First-principles data

## trigonal TiSn4S2Se8 in P3m1, trigonal, As_{S} center (site 2 of 2), 1-in-6 replacement
rVV10 results
energy of substitution: 1.48 eV